Task: estimate the DFT (PBE) result for TiTaAl2 (P4/mmm).
Answer: heat of formation -0.3 eV per atom

Q: What does DFT-LDA give for NiZnRb2Cl6 (P-3m1)?
A: The net spin moment is 0.2 μB/atom.